First-principles data

With TASK, we obtain for the point defect Sn$_{\mathrm{V}}$ in LiN$_2$V (I-42d) (1 in 10) a calculated largest energy gap near the Fermi level of 2.155 eV and a calculated electronic gap between occupied and empty levels of 0.000 eV. With LC-ωPBE, we obtain for the point defect v$_{\mathrm{V}}^{0}$ in O$_3$ScV (Pnma) (40-atom cell) a calculated largest energy gap near the Fermi level of 7.312 eV, a calculated electronic gap between occupied and empty levels of 7.312 eV, a net spin magnetic moment per cell of 11 Bohr magnetons and a maximum local spin moment of 1.647 Bohr magnetons. Calculations on double perovskite Ba₂UZnO₆ with LDA+U yield a calculated largest energy gap near the Fermi level of 2.896 eV and a calculated electronic gap between occupied and empty levels of 2.896 eV. Calculations on Sb substituting for Se (next to 1 Cu) in SrYCuSe3 (P21/m) (1 in 12) with TASK yield a calculated largest energy gap near the Fermi level of 1.533 eV and a calculated electronic gap between occupied and empty levels of 0.000 eV.